First-principles data

When the band of the Hf-Cl stretch of Cl bonded to Hf (mixed with the bend of OH bonded to C and Hf; one mode per cell) at the reacting site after the step O-HfCl3* + glycol → O-HfCl2(OCH2CH2OH)* + HCl (earlier: HfCl4 binds at O-H and loses Cl as HCl) on α-cristobalite SiO2(101) slab bearing 4.9 single silanols (≡Si-OH) per square nanometer of surface (1.6 nm² cell) is calculated with r2SCAN+rVV10 (remark: not checked against measurements; the product may have lower forms; less sure, as it couples to atoms that were held), the infrared intensity (per cell, field normal to the surface) is 14 km/mol.